Computed values

BaPtBi in P$\bar{6}$m2, K$_{\mathrm{Ba}}$ center, sublattice concentration 1/8
functional: r2SCAN+SOC
DOS within ~0.4 eV of E$_{F}$: 0.602 states/eV per atom

(11$\bar{2}$0) Fe$_{2}$Co$_{2}$Ni surface in R3m, 3.7 Å slab
functional: AM05
remark: doubtful: it includes the strain energy of another functional's geometry
γ$_{surf}$: 3.1 J/m^2

(100) Ta$_{6}$VFe surface in I4/mmm, 6.7 Å slab
functional: DFT (r2SCAN)
average nearest-neighbor distance: 2.661 Å
z$_{max}$ − z$_{min}$ of the slab's atomic positions: 4.464 Å
separation of the closest pair of atoms: 2.503 Å

(0001) AgCu$_{8}$ surface in R$\bar{3}$, 6.3 Å slab
functional: DFT (r2SCAN)
γ$_{surf}$: 1.6 J/m^2